DFT results

At the PBEsol+D3 level, Sr₂CaSbBr₃ (space group P4/mmm) shows a volume of 34.2 Å³/atom.